Calculated properties

PBEsol gives orthorhombic As2B3Sb (Imm2) an incompressibility of 127 GPa.